DFT results

PW6B95-D3(BJ)//ωB97X-D3(BJ) run on the product complex of the gas-phase reaction Si(CH3)3(OCH3) + Si(OH)2(OSiH3)2 → Si(CH3)3(OSi(OH)(OSiH3)2) + CH3OH, singlet; second reactant: a molecular model of a geminal silanol; surface modeled: silica (remark: not checked against measurements) finished: 298 K enthalpy referenced to the isolated reactants = -58.1 kJ mol⁻¹
ωB97M-V/C-PCM//B3LYP-D4 run on aqueous cleavage of the Ga-N bond of [Ga(OH)3-NH2]⁻ (a cluster model of GaN in an alkali) by HF with H3O⁺, 3 more waters included explicitly, 1 mol dm⁻³ etchant with its components already associated, metal first takes up the new ligand (remark: this method missed its lab check; the metal has fewer neighbors than in many solids, so may react far more easily than its film; the metal may hold too few waters; ωB97M-V's barriers on metals are below measured ones) finished: Gibbs free energy barrier at 25 °C (largest rise from the reactants or any preceding minimum) = 31.9 kJ mol⁻¹, base-10 logarithm of the per-bond Eyring rate in s⁻¹ at 25 °C and a pre-associated etchant concentration of 1 mol L⁻¹ = 7.2
transition-state theory on r2SCAN+rVV10 run on amorphous Si3N4 with 4.3 NH2 and 4.3 NH per nm², reaction N-H* + Ru(EtCp)(dmpd) → N-Ru(EtCp)* + Hdmpd (Ru(EtCp)(dmpd) = (2,4-dimethylpentadienyl)(ethylcyclopentadienyl)ruthenium), 1.16 nm² cell, gas at 10 Pa (remark: this method missed its lab check on sticking probabilities; crowded by its periodic images; its edge-sharing tetrahedra may be unusually reactive; one patch of a glass that a learned potential made; the saddle may be that of another motion; the slab has a lower form) finished: Arrhenius activation energy referenced to the adsorbed state at 250 °C = 1.25 eV, log10(A / s⁻¹) for the reaction from the adsorbed state at 250 °C = 13.5, lg(k/s⁻¹) for the reaction starting from the adsorbed state, 250 °C = 1.5, log10(k_rev/s⁻¹) at 250 °C = 9.0, log10 of the site-normalised forward rate (s⁻¹) at 250 °C, reverse step neglected = -4.3
ωB97M-V//ωB97X-D3(BJ) run on gas-phase bond fission of RuH(CO) yielding Ru(CO) + H (remark: not checked against measurements) finished: bond dissociation energy at 0 K = 2.80 eV